LDA gives Sr₄SiGeO₈ [Cmmm, No. 65] (remark: doubtful: it includes the strain energy of another functional's geometry) an E_mix (ref. Sr₂SiO₄ and Sr₂GeO₄, both I4/mmm) of -1.333 meV atom⁻¹.